1. gas-phase reaction SiCl2I2 → SiCl2I + I: r2SCAN+rVV10//PBE0-D3(BJ) molar reaction enthalpy at 298 K 274.8 kJ/mol
2. Ru(0001) with 4.0 F/nm² on the terrace, etch step *RuOF2 + *F → RuOF3(g) (the Ru is an adatom, and takes F from the terrace), periodic surface cell, 1.01 nm² in area: r2SCAN+rVV10 (remark: other bonds change too) zero-point vibrational energy correction to the activation barrier -0.01 eV
3. protolytic elimination of HF from MoOF4 + HI to form MoOF3I in the gas phase: PW6B95-D3(BJ)//ωB97X-D3(BJ) (remark: the same calculation in ωB97M-V missed its lab check on activation energies; part of the path wasn't followed, so the barrier may be higher) enthalpy of activation at 298 K (singlet pathway, from separated reactants) 55.5 kJ/mol
4. zinc-blende aluminum arsenide, Ta substituting for Al: r2SCAN (remark: the spin is unsure) number of unpaired electrons (q = +2) 0.0, number of unpaired electrons (q = +1) 1, number of unpaired electrons (q = 0) 2, local magnetic moment on the Ta atom in charge state +1, within its PAW sphere 0.66 μ_B, local magnetic moment on the Ta atom in charge state 0, within its PAW sphere 1.22 μ_B